Calculated properties

r²SCAN on HSE06 geometries predicts that Si on Hf's site next to W on Hf's site in HfZrO4 (space group Pc) (polar orthorhombic phase, Hf and Zr in alternate (001) planes, charge 0, spin 1, about C1 symmetry, nucleus: O with 1 W at 2.08 Å, 2 Zr at 2.15 to 2.23 Å and 1 Hf at 2.24 Å, 2.08 Å from the atom with the most spin) (remark: the sign means little, as η is near 1) has a quadrupole coupling eQVzz/h of ¹⁷O of 1.43 MHz.

DD-PBE0 on HSE06 geometries predicts that a Tc-on-Al substitution in α-Al2O3 (space group R-3c, rhombohedral) (charge +1, spin 3/2, about C3 symmetry, nucleus: O with 3 Al at 1.86 to 2.01 Å and 1 Tc at 1.96 Å, 1.96 Å from the atom with the most spin, mean of 3 alike) (remark: the sign means little, as η is near 1) has a quadrupole coupling eQVzz/h of ¹⁷O of 2.72 MHz.

r²SCAN on HSE06 geometries predicts that an Al-on-Zr substitution paired with an Al-on-Zr substitution in monoclinic ZrO2 (space group P21/c, monoclinic) (charge -1, spin 1/2, about C1 symmetry, nucleus: O with 1 Al at 1.84 Å and 2 Zr at 2.19 to 2.23 Å, 2.4 Å from the atom with the most spin) (remark: this charge is never the stable one) has a quadrupole coupling eQVzz/h of ¹⁷O of -2.66 MHz and a net spin on the atom (in its Voronoi cell) of 0.206 electrons.

r²SCAN on HSE06 geometries gives a Ga-on-In substitution paired with an O self-interstitial in bixbyite In2O3 (charge +1, spin 1/2, on the In site with 6 O at a mean 2.19 Å, about C1 symmetry, nucleus: O with 3 In at 2.11 to 2.26 Å and 1 Ga at 2.21 Å, 2.61 Å from the atom with the most spin) a quadrupole coupling eQVzz/h of ¹⁷O of -1.74 MHz and a net spin on the atom (in its Voronoi cell) of 0.032 electrons.

r²SCAN on HSE06 geometries predicts that a Cu-on-Mg substitution in rock-salt MgO (charge 0, spin 1/2, about D4h symmetry, nucleus: O with 5 Mg at 2.06 to 2.10 Å and 1 Cu at 2.16 Å, 2.16 Å from the atom with the most spin, mean of 4 alike) has a quadrupole coupling eQVzz/h of ¹⁷O of -1.11 MHz and a net spin on the atom (in its Voronoi cell) of 0.026 electrons.

r²SCAN on HSE06 geometries gives a S-on-O substitution paired with a Ta-on-Hf substitution in monoclinic HfO2 (space group P21/c, monoclinic) (charge 0, spin 1/2, on the O site with 3 Hf at a mean 2.08 Å, about C1 symmetry, nucleus: O with 2 Hf at 2.06 to 2.08 Å and 1 Ta at 2.10 Å, 2.1 Å from the atom with the most spin) (remark: the sign means little, as η is near 1) a quadrupole coupling eQVzz/h of ¹⁷O of -2.22 MHz.

r²SCAN on HSE06 geometries gives a Co-on-Ti substitution in anatase TiO2 (charge +2, spin 3/2, about C1 symmetry, nucleus: O with 1 Co at 1.85 Å and 2 Ti at 1.97 Å, 1.85 Å from the atom with the most spin) (remark: a lower, rearranged state exists) a quadrupole coupling eQVzz/h of ¹⁷O of -5.82 MHz and a net spin on the atom (in its Voronoi cell) of 0.066 electrons.

r²SCAN on HSE06 geometries predicts that a vanadium-on-La substitution in A-La2O3 (charge 0, spin 1, about C3v symmetry, nucleus: O with 1 V at 1.91 Å and 3 La at 2.51 to 2.57 Å, 1.91 Å from the atom with the most spin, mean of 3 alike) has a quadrupole coupling eQVzz/h of ¹⁷O of 1.25 MHz and a net spin on the atom (in its Voronoi cell) of 0.017 electrons.

r²SCAN on HSE06 geometries gives a Cu-on-Y substitution in cubic Y2O3 (charge +1, spin 1/2, on the Y site with 6 O at a mean 2.28 Å, about C1 symmetry, nucleus: O with 3 Y at 2.27 to 2.37 Å, with the most spin) a quadrupole coupling eQVzz/h of ¹⁷O of -13.1 MHz and a net spin on the atom (in its Voronoi cell) of 0.752 electrons.

r²SCAN on HSE06 geometries gives a Hf-on-Ga substitution paired with a Ga-site vacancy in β-Ga2O3 (space group C2/m, monoclinic) (charge 0, spin 1, on the Ga site with 4 O at a mean 1.84 Å and the Ga site with 4 O at a mean 1.84 Å, about C2h symmetry, nucleus: O with 4 Ga at 1.88 to 2.10 Å, 2.77 Å from the atom with the most spin, mean of 4 alike) a quadrupole coupling eQVzz/h of ¹⁷O of -2.16 MHz and a net spin on the atom (in its Voronoi cell) of 0.029 electrons.

r²SCAN on HSE06 geometries predicts that F on O's site in ZrSiO4 (space group I41/amd) (charge 0, spin 1/2, about Cs symmetry, nucleus: O with 1 Si at 1.63 Å and 2 Zr at 2.20 to 2.26 Å, 2.26 Å from the atom with the most spin) (remark: this charge is never the stable one; the sign means little, as η is near 1) has a quadrupole coupling eQVzz/h of ¹⁷O of 2.74 MHz.

r²SCAN on HSE06 geometries predicts that Fe on Hf's site in HfSiO4 (space group I41/amd) (charge +1, spin 7/2, about C1 symmetry, nucleus: O with 1 Si at 1.69 Å and 1 Fe at 2.12 Å, 2.12 Å from the atom with the most spin) has a quadrupole coupling eQVzz/h of ¹⁷O of -8.25 MHz and a net spin on the atom (in its Voronoi cell) of 0.688 electrons.